{"formula": "Al1 Sn1 V6", "sg": "P4/mmm, No. 123", "xc": "r2SCAN meta-GGA", "formation enthalpy [eV atom⁻¹]": -0.18}
{"formula": "Se7 Sr3 Th1", "sg": "Imm2, No. 44", "xc": "r2SCAN's bands fitted to HSE06's (with spin-orbit coupling)", "input bandgap (HSE06+SOC) [eV]": 1.37}
{"formula": "Ag3 Mg3 Sc2", "sg": "P4/mmm, No. 123", "xc": "r2SCAN meta-GGA", "cell volume per atom [Å^3/atom]": 19.9}
{"formula": "cinnabar (HgS)", "sg": "P3_221, No. 154", "measured": "electronic permittivity = 6.3 (α, in the basal plane)", "xc": "r2SCAN meta-GGA", "electronic dielectric permittivity εel (r2SCAN meta-GGA)": 7.63}
{"formula": "Bi2 Lu6 Rh1", "sg": "P-62m, No. 189", "xc": "r2SCAN meta-GGA", "shear modulus μ [GPa]": 33, "modulus of elasticity [GPa]": 86}
{"formula": "monoclinic YNbO4", "measured": "optical gap = 4.3 eV (luminescence excitation spectrum)", "xc": "HSE06 hybrid DFT", "calculated VBM–CBM gap [eV]": 5.24}
{"formula": "Mg1 N2 Zr1", "sg": "I4_1/amd, No. 141", "case": "(001) face", "xc": "r2SCAN meta-GGA", "γ_surf [J m-2]": 1.30}
{"formula": "B2 C1 S1", "sg": "I-42d, No. 122", "xc": "r2SCAN meta-GGA", "shear modulus μ [GPa]": 224, "modulus of elasticity [GPa]": 502}
{"formula": "As1 F1 Mn1 Sr1", "sg": "P4/nmm, No. 129", "xc": "HSE06 hybrid DFT", "birefringence Δn (λ = 193 nm, HSE06 bands)": 0.402, "real part of the complex refractive index at 193 nm from HSE06 bands": 1.95}
{"formula": "cubic CdF2", "case": "temperature: 300", "xc": "Boltzmann equation in the hybrid HSE06", "average phonon broadening relative to mode frequency at 300 K from the BTE with the HSE06 hybrid functional [%]": 11.88}
{"formula": "As2S5", "sg": "P21/c", "xc": "the Bethe-Salpeter equation (on r2SCAN's bands)", "BSE binding energy of the lowest singlet exciton [eV]": 0.745, "energy of the first bright exciton relative to the lowest singlet exciton [meV]": 254, "energy of the first non-dark singlet exciton relative to the lowest singlet [meV]": 37, "total oscillator strength of the lowest bright exciton [per nm³]": 0.19, "oscillator strength of the first bright exciton along its strongest polarization direction [per nm³]": 0.6, "exciton singlet–triplet splitting [meV]": 342.4}
{"formula": "Pb2 Se3 Tl1", "sg": "P-3m1, No. 164", "xc": "G0W0 from r2SCAN", "reduction in band dispersion at EF by G₀W₀ corrections to r²SCAN [%]": 0.00, "width of the occupied bands in r²SCAN-based single-shot GW [eV]": 6.00, "quasiparticle residue ZF at the Fermi surface in G₀W₀ starting from r2SCAN": 0.708}
{"formula": "Te2 V1", "sg": "P-6m2, No. 187", "xc": "r2SCAN+rVV10", "remark": "only rough, in a semimetal", "ratio of the two largest principal plasma energies (smaller/larger)": 0.68}
{"formula": "Mg2OTe", "sg": "Pmmn", "case": "(001) surface", "xc": "r2SCAN meta-GGA", "γ_surf [J m-2]": 0.23}
{"formula": "In3 Ti4 Zn1", "sg": "P4/mmm, No. 123", "xc": "DFT (PBEsol)", "formation enthalpy [eV atom⁻¹]": -0.21}
{"formula": "Y4GaN3", "sg": "P63/mmc", "xc": "r2SCAN meta-GGA", "rms Fermi velocity [10⁵ m/s]": 5.92, "Drude plasma frequency for E ∥ a [eV]": 4.20, "b-axis plasma frequency [eV]": 4.20, "ωp (E ∥ c) [eV]": 0.97}
{"formula": "Rh2 Sr2 Zn1", "sg": "Immm, No. 71", "xc": "r2SCAN meta-GGA", "volumetric mass density [g cm⁻³]": 6.61, "energy relative to competing phases [meV atom⁻¹]": -1, "cohesive energy (E_coh) [eV atom⁻¹]": 3.56, "total DOS at the Fermi energy [per eV per atom]": 0.41}
{"formula": "Al1 Au2 Sc1", "sg": "Fm-3m, No. 225", "xc": "DFT (PBEsol)", "volumetric mass density [g cm⁻³]": 11.22, "energy relative to competing phases [meV atom⁻¹]": 1, "total DOS at the Fermi energy [per eV per atom]": 0.46}
{"formula": "BaSr2Y2Cu2PtO10", "sg": "Cm", "xc": "Boltzmann equation in the hybrid HSE06", "fractional contribution of the wave-like channel to κph at T = 300 K (BTE, HSE06 force constants) [%]": 25.02, "average phonon broadening relative to mode frequency at 300 K from the BTE with the HSE06 hybrid functional [%]": 3.98}
{"formula": "Cu1 Hf1 Nb1", "sg": "P4/nmm, No. 129", "xc": "r2SCAN meta-GGA", "net magnetization [μ_B/atom]": 0.00}
{"formula": "As1 Mg2 N3", "sg": "Cmc2_1, No. 36", "xc": "a calculation of effective masses (r2SCAN on HSE06's structure, without spin-orbit coupling)", "splitting between the spin-up and spin-down conduction band minima [eV]": 0.00, "splitting between the lowest and next conduction bands at the conduction band minimum [eV]": 1.75, "minimum splitting between the top two valence bands near the VBM [eV]": 0.00, "smallest principal effective mass of holes [mₑ]": 0.86, "hole effective mass in the heaviest direction [mₑ]": 3.08, "depth of the highest opposite-spin valence state below the valence band maximum [eV]": 0.00}
{"formula": "Ba1 O7 V2 Zn1", "sg": "P2_1/c, No. 14", "xc": "r2SCAN+U", "cell volume per atom [Å^3/atom]": 14.2}
{"formula": "TlFe2Se2", "sg": "Cmcm", "xc": "r2SCAN meta-GGA", "remark": "the magnetic order is undecided", "largest site-resolved magnetic moment [μ_B]": 3.04, "μ0M [T]": 0.00}
{"formula": "Hg1 I3 Li1", "sg": "Cmc2_1, No. 36", "xc": "r2SCAN+rVV10", "net magnetization [μ_B/atom]": 0.00}